Task: estimate the HSE03 result for Ga on the In site (6-fold site) in In4MnCaSe8 [R3m] (1/8 substitution).
Answer: largest local magnetic moment (spin contribution) 4.493 μB

Q: What does HSE06 hybrid DFT give for Sr2HfCoO6 [I4/mmm]?
A: The largest local magnetic moment (spin contribution) is 0.966 μB.

Task: estimate the DFT (PBEsol) result for Re on the Te site in paratellurite (TeO2) (1/8 substitution) (remark: doubtful: the result may have an error that comes from the set-up or the analysis).
Answer: largest local magnetic moment (spin contribution) 1.493 μB

Task: estimate the DFT (PBEsol) result for Pd12FeTi3 [P-6m2].
Answer: largest local magnetic moment (spin contribution) 3.453 μB

Task: estimate the GAM result for TiVO3 [R3c].
Answer: largest local magnetic moment (spin contribution) 2.114 μB

Task: estimate the AM05+U result for VMgO3 [Cmcm].
Answer: largest local magnetic moment (spin contribution) 1.065 μB

Task: estimate the r2SCAN meta-GGA result for Ta on the Hf site in MnHf [Fd-3m] (1/12 substitution) (remark: doubtful: two programs disagree under PBEsol).
Answer: largest local magnetic moment (spin contribution) 3.249 μB

Q: What does TM give for MnCuCs2I2Cl4 [Fmmm]?
A: The largest local magnetic moment (spin contribution) is 4.189 μB.

Q: What does mBEEF give for Ge on the O site (site 3 of 4) in VNbO5 [Pnma] (1/20 substitution) (remark: doubtful: differences from other cells or methods may come from unequal k-meshes, smearings or other settings)?
A: The largest local magnetic moment (spin contribution) is 1.806 μB.

Q: What does r2SCAN meta-GGA give for a neutral vacant Zn site in Zn2Si3O8 [C2/m] (26-site supercell)?
A: The largest local magnetic moment (spin contribution) is 0.309 μB.

Q: What does HSE06 hybrid DFT give for a zircon-type VTmO4(110) slab (5.0 Å thin film)?
A: The largest local magnetic moment (spin contribution) is 1.957 μB.

Q: What does r2SCAN meta-GGA give for a V2WO6(100) slab [P4_2/mnm] (4.6 Å thin film)?
A: The largest local magnetic moment (spin contribution) is 1.516 μB.